DFT results

GLLB-SC predicts that tetragonal ZrOS (P4/nmm) (-3.6% biaxial strain in the (110) plane) has a calculated smallest valence-to-conduction band gap at the same k-point of 1.687 eV.